{"compound": "clean (001)-oriented monoclinic HfO2 surface", "system": "surface Hf atom (bonded to 6 O, and to O of the adsorbate; 1.2 Å below the adsorbate-free surface's top heavy atom) beside adsorbed atomic O, adsorption density 0.95 nm⁻²", "method": "r2SCAN on r2SCAN+rVV10 geometries", "remark": "the surface is metastable, as it has a lower form", "Hf Bader charge (ground state) [e]": 2.63, "Bader charge on Hf in the core-hole state, including the charge of the hole [e]": 2.77}
{"compound": "I-covered Ru(10-10) at a coverage of 6.5 I atoms/nm², starting from the clean surface", "system": "0.92 nm² supercell", "method": "rev-vdW-DF2//r2SCAN+rVV10", "remark": "its electronic state is in doubt; r2SCAN+rVV10 missed its lab check on level shifts; r2SCAN+rVV10's magnetism here may be an artefact", "work function Φ [eV]": 4.31, "work function change relative to the unmodified surface [eV]": -0.71}
{"compound": "rutile TiO2", "system": "Pd_Ti defect, charge -2, spin 1, about D2h symmetry, nucleus: O with 2 Ti at 1.86 Å and 1 Pd at 2.10 Å, 2.1 Å from the atom with the most spin, mean of 2 alike", "method": "HSE", "principal component of A(¹⁷O) with the smallest absolute value [MHz]": -35.1, "¹⁷O HFC principal value Aii (second largest in magnitude) [MHz]": -35.4, "principal component of A(¹⁷O) with the largest absolute value [MHz]": -45.4, "core spin-polarisation contribution to A_iso(¹⁷O) [MHz]": 1.97}
{"compound": "monoclinic Ga2O3", "system": "Be_Ga-Al_Ga pair, charge -1, on the Ga site with 6 O at 1.94 to 2.07 Å and the Ga site with 4 O at 1.84 to 1.87 Å, atom: Be with 4 O at 1.64 to 1.84 Å, part of the defect", "method": "PBEsol ΔSCF on r2SCAN geometries", "remark": "such values missed their lab check, which had only other elements", "Be 1s core-level binding energy shift relative to substitutional Be on the Ga site in charge state -1 [eV]": 0.03}
{"compound": "a-InGaZnO (In:Ga:Zn = 1:3:2)", "system": "O atom (bonded to 1 In, 1 Ga and 2 Zn at 1.86 to 2.20 Å), quenched sample no. 6, free of defects", "method": "LAK on r2SCAN geometries", "remark": "such values missed their lab check; a learned potential made the glass", "NQCC C_Q for ¹⁷O [MHz]": 4.08}
{"compound": "InP(110) (clean surface)", "system": "As atom (bonded to 3 H, and to In of the surface) of intact adsorbed AsH3, adsorption density 0.68 nm⁻²", "method": "r2SCAN on r2SCAN+rVV10 geometries", "As Bader charge (ground state) [e]": 0.68, "Bader charge on As in the core-hole state, including the charge of the hole [e]": 0.46, "ΔN_Bader of the adsorbate (core-hole state minus ground state, overestimates charge transfer)": 0.31}
{"compound": "beta-Si3N4", "system": "Ti_Si-C_Si pair, charge -1, spin 1/2, about Cs symmetry, nucleus: N with 2 Si at 1.67 to 1.68 Å and 1 Ti at 1.93 Å, 1.93 Å from the atom with the most spin, mean of 2 alike", "method": "PBEsol on HSE06 geometries", "¹⁴N isotropic hyperfine coupling constant [MHz]": -2.69, "axial part b of the ¹⁴N hyperfine interaction (A∥ = a_iso + 2b) [MHz]": -0.62, "¹⁴N quadrupole coupling constant e²qQ/h [MHz]": 1.10, "Voronoi spin population of the atom [electrons]": 0.011}
{"compound": "a-InGaZnO (In:Ga:Zn = 2:1:3)", "system": "Zn atom (bonded to 4 O; 2.73 Å from the defect) at interstitial H (charge -1; as H on metal; nearest metals Ga at 1.6 Å, In at 1.9 Å, Zn at 2.7 Å, Zn at 3.0 Å and Ga at 3.2 Å)", "method": "HSE06 on r2SCAN geometries", "remark": "such values missed their lab check; a learned potential made the glass; usually not the lowest form at this charge", "C_Q(⁶⁷Zn) [MHz]": -12.1}
{"compound": "gaseous NbF5(NMe3)", "system": "name: pentafluoro(trimethylamine)niobium", "method": "binary-encounter-Bethe (BEB) theory on Hartree-Fock orbitals with an ωB97M-V threshold", "remark": "not checked against measurements", "total electron-impact ionization cross section at the peak [Å²]": 16.9, "electron energy at the peak of the ionisation cross section [eV]": 102}
{"compound": "RhCl(CO)2 on O/Rh(211) at an O precoverage of 7.5 atoms/nm²", "system": "supercell area of 1.07 nm²", "method": "rev-vdW-DF2", "remark": "the layer rearranges into a higher form than its reference, and a lower one may exist", "net Bader charge of the adsorbate [e]": -0.13, "ΔΦ (after minus before adsorption) [eV]": 0.62, "highest harmonic wavenumber of the adsorbate [cm⁻¹]": 1868}
{"compound": "α-cristobalite SiO2(101) surface with 4.9 single silanol groups/nm²", "system": "reaction O-GaEt2* + H2O2 → O-GaEt(OEt)* + H2O (oxidant's insertion; following O-H* + GaEt3 → O-GaEt2* + C2H6; the grafted Ga is bonded to one O and one OH of the surface), cell area 1.63 nm²", "method": "rev-vdW-DF2//r2SCAN+rVV10", "remark": "not checked against measurements", "adsorption energy prior to reaction (negative values indicate binding) [eV]": -0.71, "reaction energy with reactants and products at infinite separation [eV]": -3.45, "E_rxn at the preferred site among those considered (non-interacting reactants to non-interacting products) [eV]": -3.72, "energy of reaction with all products still adsorbed, relative to the isolated reactants [eV]": -3.60, "desorption energy of the gaseous byproduct [eV]": 0.15}
{"compound": "rhombohedral AlLaO3", "space_group": "#167", "system": "Ru_La defect", "method": "r2SCAN with HSE06 band edges", "remark": "less sure for a partly filled d or f shell; r2SCAN misplaces the host's 4f levels; the host's gap may be too narrow", "(−/2−) level relative to the valence band maximum [eV]": 3.68, "(−/2−) level's depth below the conduction band minimum [eV]": 1.64}
{"compound": "polar orthorhombic (Pca21) Hf0.5Zr0.5O2 with Sc on 12.5% of the cation sites and compensating vacancies on 3.12% of the O sites", "system": "film orientation (001), biaxial strain +2%, one Hf14Zr14Sc4O62 SQS, switching path: uniform, polar ↔ spacer layer swap", "method": "r²SCAN", "remark": "the same calculation in r2SCAN+rVV10 missed its lab check; real films switch at far lower fields", "intrinsic coercive field from max. dE/dP along the path, forward switching [MV/cm]": 22.2, "intrinsic coercive field from max. dE/dP along the path, backward switching [MV/cm]": 15.1}
{"compound": "H-covered InP(001)-2×2", "system": "neutral O atom on P's site, one H on each dimer, 1.39 nm² cell", "method": "RPBE//r2SCAN+rVV10", "remark": "r2SCAN+rVV10 missed its lab check; a structure isn't fully relaxed", "segregation energy from the ninth atomic layer to the top atomic layer (a threefold site next to one anion) (negative if favourable) [eV]": -0.43}
{"compound": "saturated AlN(10-10) with one Al–NH2 bond per topmost Al and one N–H bond per topmost N", "system": "band of the symmetric Si-C stretch of CH3 bonded to Si (the higher in wavenumber of 2 such; one mode per cell) at the reacting site after the step N-H* + SiMe3(NMe2) → N-SiMe3* + HNMe2, 0.9 nm² surface cell", "method": "GGA-PBEsol", "remark": "not checked against measurements; the product may have lower forms; less sure, as it couples to atoms that were held; rough, from few k-points", "integrated IR absorption intensity per cell, summed over both in-plane polarisations [km/mol]": 110}
{"compound": "non-crystalline In-Ga oxide of metal composition In:Ga = 2:1", "system": "O atom (bonded to 2 In and 1 Ga; to 3 In and 1 Ga without the defect; 2.29 Å from the defect) at an O vacancy (charge +2; the missing O was bonded to 2 In and 1 Ga; nearest metals Ga at 2.0 Å, In at 2.2 Å, In at 2.6 Å, In at 3.0 Å and Ga at 3.4 Å)", "method": "HSE06 on r2SCAN geometries", "remark": "such values missed their lab check; a learned potential made the glass", "NQCC C_Q for ¹⁷O [MHz]": 5.59}
{"compound": "brookite TiO2 with 2 Ca for Ti and 2 O vacancies in 8 formula units", "system": "lowest arrangement found, stress-free, space group P1", "method": "r2SCAN+rVV10", "remark": "not checked against measurements; the brookite cell is probably only metastable; the brookite cell is partly reconstructed; the brookite cell's phonons weren't tested", "length of the shortest cell axis [Å]": 5.181, "intermediate unit-cell length [Å]": 5.624, "maximum lattice parameter [Å]": 9.634, "volume per formula unit [Å^3]": 34.60, "max. displacement from ideal site [Å]": 1.26}
{"compound": "NbP", "space_group": "I41md", "system": "free-standing 0.66 nm thick (112) film, 6 atomic layers, unlike faces with the top one Nb-terminated, with 3.4 Cl atoms/nm² adsorbed in an ordered layer on the top face, 300 K, current along [1-10]", "method": "PBEsol on rescaled r2SCAN geometries", "remark": "not checked against measurements; functionals differ widely on its moments", "ballistic conductance per unit width [G₀/nm]": 2.79, "area-normalized ballistic conductance [×10¹⁵ S/m²]": 0.332, "per-area ballistic conductance ratio (G/A)/(G/A)_bulk": 4.61, "(σ/τ)/(σ/τ)_bulk at equal constant τ": 1.52, "fraction of the adsorbate-free film's ballistic conductance along the same lattice direction": 0.599}
{"compound": "clean amorphous Al2O3", "system": "surface Al atom (bonded to 3 O, and to N of the adsorbate; 0.2 Å below the adsorbate-free surface's top heavy atom) beside intact adsorbed NH3, adsorption density 0.90 nm⁻²", "method": "HSE06 ΔSCF on r2SCAN+rVV10 geometries", "remark": "one small patch, and a learned potential made the glass", "Al 2p3/2 binding energy shift relative to the substrate peak [eV]": -0.62}
{"compound": "N(CH3)2/Ni2Al3(10-11) (Al-terminated)", "method": "rev-vdW-DF2", "remark": "this method missed its lab check", "formation energy referenced to gas-phase CH4, NH3 and H2 [eV]": 0.33}
{"compound": "free-standing (010) slab of polar orthorhombic (Pca21) HfO2 with 6 cation layers", "system": "polar axis c, 2×1 cell, bare, doped with 2 Y for Hf and 1 O vacancy per 53 Å² cell, dopants in the outermost cation layer at the face with the higher vacuum level before doping", "method": "one-shot HSE06 on r2SCAN+rVV10 orbitals and geometries", "remark": "the same calculation in r2SCAN+rVV10 missed its lab check; includes the doped film's leaving its phase with the dopants in the middle", "energy change on moving Y from the middle of the film to this layer (negative if favorable) [eV per Y]": 0.354}
{"compound": "reaction Ni(iPr-dad)2* + O* → Ni(CH3CH(CH3)NCHCHNC(CH3)CH3)(iPr-dad)* + OH* on Ni(111)", "system": "iPr-dad: 1,4-diisopropyl-1,4-diazabutadiene", "method": "rev-vdW-DF2", "remark": "this method puts whole depositions too far uphill; close to its periodic image, so may depend on the cell's size", "reaction energy with each species adsorbed separately [eV]": -0.63}
{"compound": "reaction H2O2* → 2 OH* on Ir(111) precovered with 1.9 hfac per nm²", "system": "1.61 nm² cell, hfac: hexafluoroacetylacetonate", "method": "RPBE//rev-vdW-DF2", "remark": "the saddle has no imaginary mode on a rigid slab; the saddle is mainly another motion than the bond's breaking; the clean surface's cell may differ in width", "TS energy shift, covered minus clean surface, gas-referenced [eV]": 0.27}
{"compound": "layered hexagonal (held flat) AlN with Mg on 8.33% of the cation sites and Ti on 8.33% of the cation sites", "system": "clamped to the wurtzite phase's (0001) plane at +3% biaxial strain, one quasi-random Al40Mg4Ti4N48 cell", "method": "HSE06 on r2SCAN+rVV10 geometries", "remark": "not checked against measurements", "valence band offset (this phase's VBM minus the wurtzite film's, aligned on the anions) [eV]": 0.77, "conduction-band minimum (CBM) position vs. that of the WZ film, with energies lined up at the anions [eV]": 0.03}
{"compound": "CHC adsorbed on the Al-terminated Al3Ti(110) surface pre-covered by 10.7 C nm⁻²", "system": "supercell area of 1.4 nm²", "method": "rev-vdW-DF2", "remark": "the surface itself rearranges; the layer rearranges into a higher form than its reference, and a lower one may exist; the layer has a lower arrangement that the search missed; may include a further rebuilding of the surface", "nearest-neighbour C_ads–Al_surf distance [Å]": 1.97, "nearest-neighbour C_ads–Ti_surf distance [Å]": 2.07, "length of the C–C bond in the adsorbed state [Å]": 1.49, "d_C–H of the adsorbed species [Å]": 1.09}
{"compound": "hexagonal BN", "system": "B_N-B_N pair, at the measured lattice, charge +1, spin 1/2, about Cs symmetry, nucleus: N with 3 B at 1.45 Å, 3.56 Å from the atom with the most spin, mean of 2 alike", "method": "PBEsol on HSE06 geometries", "¹⁴N isotropic hyperfine coupling constant [MHz]": 2.02, "axial part b of the ¹⁴N hyperfine interaction (A∥ = a_iso + 2b) [MHz]": 1.86, "¹⁴N quadrupole coupling constant e²qQ/h [MHz]": 0.36, "Voronoi spin population of the atom [electrons]": 0.035}
{"compound": "Ge(100)(2×1) with two H atoms per dimer (one on each Ge)", "system": "etch step (*Ge)2(*GeH)GeH + F2(g) → (*Ge)2(*GeH)GeF + HF(g) (F2 replacing H), cell area 1.28 nm²", "method": "HSE06-D3(BJ)//r2SCAN+rVV10", "remark": "not checked against measurements", "ΔE_rxn with reactants and products at infinite separation [eV]": -6.03}
{"compound": "Si substituted at the Ru position in non-crystalline Ru72B28", "system": "unweighted average over sites", "method": "r²SCAN", "remark": "a learned potential made the glass", "Bader partial charge of silicon [e]": 0.80, "VB(Si) [Å^3]": 9.9, "m_Si [μ_B]": 0, "first-neighbour distance of the Si atom [Å]": 2.28}
{"compound": "RhSi", "space_group": "#62", "system": "P bound to the Rh vacancy, P coordination: 5 Rh + 3 Si, one Si shifted from Si site to Rh site, includes vacancy creation, reference states: gaseous P2 for P, pure element for removed Rh", "method": "r²SCAN", "remark": "not checked against measurements", "dissolution energy neglecting zero-point vibrations [eV]": 2.16, "ZPE-corrected solution energy [eV]": 2.20}
{"compound": "a-InGaZnO (In:Ga:Zn = 1:4:1)", "system": "O atom (of a hydroxyl; neighbours Zn at 2.01 Å (which has 4 O), Ga at 2.01 Å (5 O); H at 0.966 Å; 0.97 Å from the defect) at interstitial H (charge +1; as a hydroxyl; nearest metals Ga at 2.4 Å, Ga at 2.4 Å, Zn at 2.4 Å, Ga at 2.8 Å and Zn at 3.1 Å)", "method": "r²SCAN", "remark": "not checked against measurements; a learned potential made the glass; without the cell's charged background, about 0.2 eV higher per unit of positive charge; with the core hole its sign may differ", "O 1s binding energy shift in the initial-state approximation, relative to the O mean in the pristine film [eV]": 1.11, "O 1s BE shift (initial state only, same atom, defective minus pristine) [eV]": 1.50}
{"compound": "nitrided SiO2 on Si(001)", "system": "O atom (bonded to 2 Si at 1.59 to 1.60 Å with an angle of 168°; 4.0 Å from the defect's centre; 2.9 Å into the amorphous SiO2 from the interface) at a Si dangling bond (backed by three Si, a model of the Pb1 centre) with added F (charge 0; at the interface) in a stack", "method": "HSE06 ΔSCF", "remark": "atoms' shifts narrowly missed their lab check; one small model of the interface", "O 1s core-electron binding energy shift (ΔCEBE), zeroed at the interior average of the amorphous SiO2 film without the defect [eV]": 0.16}
{"compound": "amorphous form of InGaZnO4", "system": "O atom (bonded to 3 In and 1 Zn; 2.69 Å from the defect) at an O vacancy holding one H (charge -1; as H on metal; the missing O was bonded to 3 In and 1 Zn; nearest metals In at 2.1 Å, In at 2.1 Å, In at 2.4 Å, Zn at 2.4 Å and Zn at 3.0 Å)", "method": "LAK on r2SCAN geometries", "remark": "such values missed their lab check; a learned potential made the glass; it may ionize in a larger cell; metals trap two of the electrons, and in HSE06 such forms are almost never as stable as charge +1", "NQCC C_Q for ¹⁷O [MHz]": 2.06}